Crystal	Symmetry	System	Method	Remark	Result	observed
FeGe2	I4/mcm	(101) surface	r2SCAN	-	vacuum work function 4.5 eV	-
rhombohedral Tl₂BaO₂ (thallium barium oxide)	R-3m	-	r2SCAN	-	bulk modulus B 29 GPa	-
Ba3BiO	Pm-3m	-	the bands' velocities (r2SCAN, with PBEsol's spin-orbit correction)	-	bare plasma frequency from the r2SCAN functional, after any correction for spin-orbit effects 3.32 eV	-
monoclinic ThTe₂I₂	C2/m	-	rev-vdW-DF2	-	formation energy per atom -1.0 eV per atom	-
Cu3NbSe2S2	Cmm2	-	r2SCAN	-	crystal density 4.86 g/cc; energy relative to competing phases -1 meV per atom; cohesive energy of the solid 4.29 eV per atom	-
tetragonal Ta₄N₅ (tantalum nitride)	I4/m	-	r2SCAN+rVV10	-	lowest principal plasma energy 2.99 eV; ω_p,mid/ω_p,max (principal values) 0.36; solar-weighted absorptance of a planar surface 36 %; visible light transmittance of a film 10 nm thick 20 %; plasmonic FOM (−Re ε/Im ε) at 633 nm 0.06; reflectance at 633 nm 68 %	-
tetragonal MgIn₂Te₄ (magnesium indium telluride)	I-4	-	r2SCAN+rVV10	-	G 14 GPa; Young's modulus 37 GPa	-
orthorhombic Ga₅As₃Te₃	Pmm2	-	r2SCAN	-	theoretical E_g 0.0 eV	-
rock-salt YS	-	-	r2SCAN+rVV10	-	formation energy per atom -2.3 eV per atom	-
BeGeP2	I-42d	-	evGW0 from r2SCAN	-	lowest direct quasiparticle bandgap at the evGW₀ level 2.17 eV	-
cubic In₂Ti₂O₇ (indium titanium oxide)	Fd-3m	-	r2SCAN+U	-	G 70.1 GPa; Young's modulus 189 GPa	-
Ho2C2Te	C2/m	temperature: 300, grain: 1	Boltzmann equation in r2SCAN	without scattering by electrons; metallic, and in good metals electrons carry most of the heat; the lattice part leaves out scattering by electrons, so may be too high	r2SCAN BTE lattice thermal conductivity at 300 K, averaged over x, y and z 6.70 W/m-K; minimum principal component of κ_ph(300 K) from the BTE at the r²SCAN level 5.99 W/m-K; max/min LTC anisotropy at 300 K (DFT-r2SCAN + BTE) 1.26; direction-averaged κ_L (r2SCAN, phonon BTE, 300 K, grain size 1 nm) 0.555 W/m-K	-
orthorhombic CsZnPO₄	Pnma	-	the Bethe-Salpeter equation for an X-ray absorption spectrum (on r2SCAN's bands)	-	X-ray absorption cross section at the first maximum of the phosphorus K edge from the Bethe–Salpeter equation 0.59 Mb	-
tetragonal V-Pd-Al compound VPd₆Al	P4/mmm	gap: HSE06, wavelength: 365, period: 100, width: 30, height: 150	PBEsol, with independent particles	-	refractive index n of the film at 365 nm 1.73; k_film(365 nm) 3.39	-
Sr2MgWO6	I4/m	-	HSE06	-	theoretical E_g 4.5 eV	optical gap = 3.6 eV (onset of absorption, approximate)
tetragonal Ni₃₄Mn₃O₄₀ (nickel manganese oxide)	I4/mmm	-	Boltzmann equation in r2SCAN+U	without scattering by spins	average lattice thermal conductivity at 300 K (r2SCAN+U) 16.5 W/m-K	-